According to r2SCAN meta-GGA, Cd2BeSTe2 (P6_3mc) has a formation energy of -0.6 eV atom⁻¹.

At the DFT (PBEsol) level, HfTi2InB (P4/mmm) shows a V/N of 17 Å³/atom.

According to PET-OMat-S (machine-learned potential), Mg6ZnO7 (R-3m) (at 4 GPa) has a V/N of 9 Å³/atom.

According to DFT (PBEsol), Mg3Cd3S5Te (P3m1) has a wavenumber of the lowest-lying optical phonon at the Brillouin zone centre (negative if imaginary) of 19.93 cm^-1.

According to r2SCAN meta-GGA, In3Hg2CdSb3S3 (Cm) has a V/N of 31 Å³/atom.

At the PET-OMat-S (machine-learned potential) level, Cd4SSe3 (R3m) (+2% biaxial strain in the (0001) plane, other dimensions held) shows an E_strain of 7.433 meV/atom and a mean in-plane normal stress in the tension-positive convention of 1.969 GPa.

At the r2SCAN meta-GGA level, Zn2STe (R3m) (remark: without LO-TO splitting) shows a highest optical phonon frequency at Γ of 326 cm^-1.

According to PET-OMat-S (machine-learned potential), Pd4Mn4Ge (I4/mmm) (remark: not the ground state; without LO-TO splitting) has a highest optical phonon frequency at Γ of 242 cm^-1.

According to PET-OMat-S (machine-learned potential), In6TiHfSc4 (I4/mmm) has a formation energy of -0.3 eV atom⁻¹.

At the MACE-MPA-0 (machine-learned potential) level, Au2Ca2PAs (P3m1) (external pressure of 4 GPa) (remark: doubtful) shows a wavenumber of the lowest-lying optical phonon at the Brillouin zone centre (negative if imaginary) of 40.10 cm^-1.

According to PET-OMAD-S (machine-learned potential), Ruddlesden-Popper TiSr2O4 (I4/mmm) (+1.5% equibiaxial strain in (110)) has an E_strain of 4.807 meV/atom and a mean in-plane normal stress in the tension-positive convention of 3.720 GPa.

According to r2SCAN+D3(BJ)-ATM, Rb2KTeH (P4/mmm) (+2% uniaxial strain along [100]) has an E_strain of 1.395 meV/atom and a uniaxial stress σ (positive in tension) of 0.666 GPa.

According to HSE06 hybrid DFT, BeK2GeCl6 (R3) has an a-axis lattice constant of 7.095 angstrom, a crystal density of 1.877 g/cc and an average distance from each atom to its closest neighbor of 2.345 angstrom.

According to mBEEF, InRh3 (P6_3/mmc) has a density of states N(E) averaged over approximately EF ± 0.2 eV of 0.696 states/eV per atom.

At the AM05 level, Mg3BN3 (P4/mmm) (started as P4/mmm) (remark: doubtful: the gap is so narrow that the bands may be inverted) shows an electron effective mass m* of 0.25 m0.

Experiment gives ZnSe (zincblende, F-43m) at ambient pressure a bulk modulus of 62.4 GPa. According to PET-OMAD-S (machine-learned potential), hexagonal ZnSe (external pressure of 1 GPa) has a bulk modulus of 68 GPa.

At the r2SCAN+SOC level, Y2LuGaN (P4/mmm) shows a formation energy of -1.1 eV atom⁻¹.

According to PET-OMAD-S (machine-learned potential), Ba2CuIn (Fm-3m) has a polycrystalline shear modulus in the Voigt-Reuss-Hill approximation of 5.42 GPa, a polycrystalline Young's modulus (Hill) of 15.13 GPa, a C11 of 26.61 GPa, a C12 of 23.23 GPa, a C44 of 11.18 GPa and a VRH Poisson's ratio of 0.397.

At the r2SCAN meta-GGA level, Zn3S2Se (Cmc2_1) (remark: without LO-TO splitting) shows a highest optical phonon frequency at Γ of 325 cm^-1.

According to DFT-LDA, Al2Fe3Si (P-3m1) (remark: doubtful: it includes the strain energy of another functional's geometry) has a formation energy of -0.5 eV atom⁻¹.

At the r2SCAN meta-GGA level, InGe2 (C2/m) (remark: without LO-TO splitting) shows a highest optical phonon frequency at Γ of 124 cm^-1.

In experiments on Al4Cr (ε), the formation enthalpy is -85.9 kJ/mol. At the SevenNet-0 (machine-learned potential) level, Al4Cr (Im-3m) shows a formation energy of -0.1 eV atom⁻¹.

At the PET-MAD-S 1.6+D3(BJ) (machine-learned potential) level, Al2In3Sb5 (Cm) shows a formation energy of -0.2 eV atom⁻¹.

According to r2SCAN meta-GGA, NiRuCaSi2 (I-4m2) (lattice parameters set to CaRuPtSi2 values) has a (ρλ)_c of 14.53 10⁻¹⁶ Ω m².

At the r2SCAN meta-GGA level, Sr2SiO4 (I4/mmm) shows a V/N of 12 Å³/atom.

According to SCAN+rVV10, SnHg2GeSb4 (I-4) has a V/N of 32 Å³/atom.

In experiments on unstrained AuSn2 (ε, orthorhombic, Pbca), the density is 10.07 g/cm³. According to r2SCAN meta-GGA, AuSn2 (Pnnm) (+4.5% biaxial strain in the (010) plane) has an a-axis lattice constant of 5.688 angstrom, a b-axis length of 6.553 angstrom, a unit-cell parameter c of 4.186 angstrom, a crystal density of 9.247 g/cc, an average distance from each atom to its closest neighbor of 2.753 angstrom and a minimum distance from Au to its nearest neighbors of 2.753 angstrom.

According to DFT (PBEsol), La3Y2LuSb3P3 (Cm) has a density of states N(E) averaged over approximately EF ± 0.4 eV of 0.228 states/eV per atom, a polycrystalline shear modulus in the Voigt-Reuss-Hill approximation of 39.48 GPa, a polycrystalline Young's modulus (Hill) of 100.1 GPa, a VRH Poisson's ratio of 0.267, a vL (polycrystal) of 4.456 km/s and a vt (polycrystal) of 2.511 km/s.

At the DFT (PBEsol) level, Zn2SnSe3S (Cm) shows an orientationally averaged effective hole mass (harmonic average) of 0.281 m0, a polycrystalline shear modulus in the Voigt-Reuss-Hill approximation of 21.80 GPa, a polycrystalline Young's modulus (Hill) of 54.55 GPa, a maximum phonon frequency at Γ (simulation cell) of 317.6 cm^-1, an enthalpy of mixing ΔH_mix from the I-42m end members Zn2SnSe4 and Zn2SnS4 of 2.482 meV/atom and a VRH Poisson's ratio of 0.251.

At the PET-OMat-S (machine-learned potential) level, ZnInAlS4 (I-4) (-1.5% biaxial strain in the (100) plane) shows a V/N of 23 Å³/atom.

At the r2SCAN meta-GGA level, B2NP (R3m) (+1.5% biaxial strain in the (10-10) plane) shows a V/N of 9 Å³/atom.

According to MACE-MPA-0 (machine-learned potential), Al2Ga2InP3Sb2 (Cm) has a formation energy of -0.3 eV atom⁻¹.